Computed values

Calculations on aqueous-phase oxidation of the Ge-Ge bond of Ge(OH)3-GeH3 (Ge cluster model) by H2O2 + HF (3 further explicit waters, etchant at 1 mol/L, its parts already together, multistep oxidation) with ωB97M-V/SMD//B3LYP-D4 (remark: this method missed its lab check; the change with temperature is unreliable; B3LYP-D4 and ωB97M-V disagree, so the saddle may be misplaced; ωB97M-V's barriers for Ge and SiGe are far above those from measured etch rates) yield a Gibbs energy barrier at 80 °C (largest rise from the reactants or any minimum reached first) of 135.8 kJ/mol and a log10 of the Eyring rate per bond in s⁻¹ (80 °C, 1 mol/L of preassociated etchant) of -7.2.